DFT results

r2SCAN+rVV10 gives the etch step *Al + *NH2 + HCl(g) → *Al-Cl + NH3(g) (HCl turning NH2 into NH3; once the site has reacted with 1 HCl) on AlN(10-10), with one NH2 on each top Al and one H on each top N (0.93 nm² cell) (remark: not checked against measurements; includes the relief of any strain from the step before; no saddle was found) a forward barrier from the adsorbed state of 3.01 eV.